DFT results

Compound	System	Functional	Remark	Result
zinc blende ZnO doped with Si on 2.08% of cation sites, charge-compensated by cation vacancies on 2.08% of cation sites	fully relaxed, single Zn46SiO48 SQS	r2SCAN+rVV10	-	ECN of Zn 3.9; mean interatomic distance from Zn to its bonded neighbors 1.963 Å; ECN of Si 4.0; mean interatomic distance from Si to its bonded neighbors 1.652 Å; ECN of O 3.8; mean interatomic distance from O to its bonded neighbors 1.942 Å
layered hexagonal phase of ZnO containing lithium at 25% and aluminum at 25% of the cation sites, constrained to stay flat	fully relaxed, single Zn24Li12Al12O48 SQS	r2SCAN+rVV10	-	ECN of Zn 4.4; mean interatomic distance from Zn to its bonded neighbors 2.011 Å; ECN of Li 4.2; mean interatomic distance from Li to its bonded neighbors 2.007 Å; ECN of Al 4.3; mean interatomic distance from Al to its bonded neighbors 1.832 Å
layered hexagonal phase of ZnO containing sodium at 16.7% and yttrium at 16.7% of the cation sites, constrained to stay flat	fully relaxed, single Zn32Na8Y8O48 SQS	r2SCAN+rVV10	-	ECN of Zn 4.1; mean interatomic distance from Zn to its bonded neighbors 2.024 Å; ECN of Na 4.7; mean interatomic distance from Na to its bonded neighbors 2.272 Å; ECN of Y 5.0; mean interatomic distance from Y to its bonded neighbors 2.205 Å
perovskite BaZrO3 with 1 Zn for Zr and 2 Nb for Zr in 8 formula units	lowest arrangement found, stress-free, space group P4/m	r2SCAN+rVV10	not checked against measurements; its symmetry isn't settled	ECoN(Zn) 5.8; largest deviation of Zn from its ideal lattice site 0.00 Å; ⟨Nb–X⟩ bond length 1.996 Å; min. Nb bond length 1.954 Å; ECoN(Nb) 5.9; largest deviation of Nb from its ideal lattice site 0.00 Å
B1-phase ZnO with Li occupying 4.17% and Al occupying 4.17% of cation sites	fully relaxed, single Zn44Li2Al2O48 SQS	r2SCAN+rVV10	-	ECN of Zn 5.9; mean interatomic distance from Zn to its bonded neighbors 2.120 Å; ECN of Al 6.0; mean interatomic distance from Al to its bonded neighbors 1.947 Å; ECN of Li 6.0; mean interatomic distance from Li to its bonded neighbors 2.165 Å
rock salt Zn0.67Mg0.33O with In on 8.33% of the cation sites and compensating vacancies on 4.17% of the cation sites	stress-free, one quasi-random Zn26Mg16In4O48 cell	r2SCAN+rVV10	-	ECN of Zn 5.8; mean interatomic distance from Zn to its bonded neighbors 2.125 Å; ECN of Mg 5.9; mean interatomic distance from Mg to its bonded neighbors 2.109 Å; ECN of In 5.9; mean interatomic distance from In to its bonded neighbors 2.159 Å